Calculated properties

Compound	Space group	Method	Remark	Second-order elastic constant C44 [GPa]	VRH Poisson's ratio	Longitudinal acoustic velocity (polycrystalline average) [km/s]	v_t (polycrystal) [km/s]	Elastic Debye temperature θ_D [K]
ZrFe6P4	P-6m2, #187	SevenNet-0 (machine-learned potential)	-	51.12	0.383	5.575	2.424	361.8
CrFe3	P63/mmc, #194	MACE-MPA-0 (machine-learned potential)	-	32.27	0.259	4.474	2.552	381.3
MgLaCo2Sb2	P-3m1	PET-OMat-S (machine-learned potential)	-	53.05	0.257	4.463	2.551	309.7
LiCoC2O6	R-3, #148	PET-OMat-S (machine-learned potential)	-	27.18	0.196	6.673	4.102	651.4
FeRh4ZnCd2	P4/mmm	DFT (PBEsol)	not the ground state	87.98	0.365	4.885	2.251	309.5
La2MnIr3P4	P-4m2	SevenNet-0 (machine-learned potential)	-	23.95	0.396	3.644	1.513	197.2
Cr6O	P-31m, #162	PET-OMat-S (machine-learned potential)	-	22.57	0.298	4.267	2.288	290.8
Sc4CoCu2Ga	R-3m, #166	PET-OMat-S (machine-learned potential)	-	37.46	0.316	5.194	2.693	348.2
ZrNbPt2Pd4	P4/mmm, #123	SevenNet-0 (machine-learned potential)	-	63.31	0.369	4.678	2.128	282.2
Hf5Fe4Au	P4/mmm, #123	MACE-MPA-0 (machine-learned potential)	-	49.48	0.315	4.033	2.098	275.6
IrCo4Rh2	R3m, #160	MACE-MPA-0 (machine-learned potential)	-	108.0	0.281	5.954	3.283	466.6
Pd5Cu	P-6m2	SevenNet-0 (machine-learned potential)	-	41.47	0.371	4.451	2.016	274.8
BeCd3S2Se2	R3m, #160	PET-MAD-S 1.6+D3(BJ) (machine-learned potential)	-	15.57	0.362	4.117	1.916	223.7
Na5CuO2Te	P4/mmm, #123	MACE-MPA-0 (machine-learned potential)	-	11.51	0.289	4.285	2.334	279.7
NaLiAgF6	P-31c, #163	SevenNet-l3i5 (machine-learned potential)	-	14.22	0.328	3.573	1.808	251.7
Ba2ZrO2Se2	I4/mmm, #139	SevenNet-0 (machine-learned potential)	-	5.29	0.335	3.887	1.934	226.5
TaTi4W5	P4/mmm, #123	PET-MAD-S 1.6 (machine-learned potential)	-	41.13	0.419	4.284	1.599	213.6
Ta2MoCo8Ni	P3m1, #156	PET-OMat-S (machine-learned potential)	-	64.70	0.311	5.258	2.751	399.2
TiRu2Pt	P4/mmm, #123	PET-OMat-S (machine-learned potential)	-	164.2	0.281	5.612	3.099	421.3
Ca3Ir2O6	R-3c	MACE-MPA-0 (machine-learned potential)	-	21.59	0.394	3.938	1.650	237.8
W4IrRhAl6	P-3m1	PET-OMAD-S (machine-learned potential)	-	119.3	0.235	5.823	3.425	466.1
ScRuSn5	P4/mmm	PET-OMat-S (machine-learned potential)	-	8.14	0.436	3.315	1.119	132.5
NbMnAl	P63/mmc, #194	DFT (PBEsol)	-	45.21	0.317	5.963	3.089	420.6
PbGeTeO6	P-6c2	MACE-MPA-0 (machine-learned potential)	-	25.51	0.314	4.749	2.474	339.2